Calculations on monoclinic MgCdScN [P2/m, monoclinic] (1/1 superlattice) with DFT-r2SCAN yield a density ρ of 4.498 g/cm^3, an average nearest-neighbor distance of 2.395 angstrom, an a-axis lattice constant of 5.771 angstrom, a cell length b of 3.279 angstrom, a c of 7.852 angstrom and a β (conventional cell) of 103.5 degrees.

With DFT-r2SCAN, we obtain for monoclinic Ca₂SnPbAsP [Pm, monoclinic] (2/2 superlattice) a density ρ of 5.191 g/cm^3, an average nearest-neighbor distance of 2.681 angstrom, an a-axis lattice constant of 8.485 angstrom, a cell length b of 4.265 angstrom, a c of 9.049 angstrom and a β (conventional cell) of 90.03 degrees.

Calculations on rhombohedral Ti₂Ta₂Ru₂Co₃Ni₃ [R3m, rhombohedral] (1/1 superlattice) with r²SCAN+rVV10 (remark: doubtful: it includes the strain energy of another functional's geometry) yield a ΔE_f of -0.18 eV atom⁻¹.

With DFT (LDA), we obtain for TiSnS4 [P-4m2] (2 + 2 superlattice) (remark: doubtful: the gap is so narrow that the bands may be inverted) an average electron effective mass of 0.41 m₀.

With PET-OMAD-S (machine-learned potential), we obtain for monoclinic K₂AlInSb₂ [P2₁/m, monoclinic] (4/4 superlattice) a bulk modulus K of 22 GPa.

Calculations on hexagonal MgCdTe₂ [P6̄m2, hexagonal] (2/2 superlattice) with DFT-r2SCAN yield a density ρ of 5.928 g/cm^3, an average nearest-neighbor distance of 3.006 angstrom, an a-axis lattice constant of 4.267 angstrom, a c of 13.93 angstrom, a Mg–neighbour distance averaged over the 6 closest atoms of 2.992 angstrom and a Cd–neighbour distance averaged over the 6 closest atoms of 3.041 angstrom.

With DFT-PBEsol, we obtain for orthorhombic ScWFe [Imma, orthorhombic] a ΔE_f of -0.09 eV atom⁻¹.

Calculations on trigonal YCu₃AsP [P3̄m1, trigonal] (2/2 superlattice) with DFT-PBEsol yield an average volume per atom of 15.1 Å³/atom.